MnKFrF5 (Pmmm, orthorhombic)
functional: PBEsol
Hill shear modulus: 9.24 GPa
isotropic Young's modulus in the Voigt–Reuss–Hill (VRH) scheme: 24.48 GPa
maximum phonon frequency at Γ (simulation cell): 561.1 1/cm
maximum atom-resolved spin moment: 3.280 μ_B
Hill-averaged Poisson ratio: 0.325
speed of sound (longitudinal, polycrystalline): 2.854 km s⁻¹